crystal & system & theory & remark & segregation energy referenced to the identical defect in bulk CoAl (negative values favor segregation) [eV] \\
\hline
diffusion of the Co self-interstitial along the coincidence interface of CoAl(110) with Si-terminated 3C-SiC(111) & lattices matched 8:11 by surface cells, in-plane rotation 12.4°, SiC lattice strained to fit by 3.1% and -3.3% & RPBE & the same calculation in r2SCAN missed its lab check; an idealized interface; the host has moments that may be an artifact; not relaxed in its magnetic state; the interface was relaxed in a higher electronic state & -4.38 \\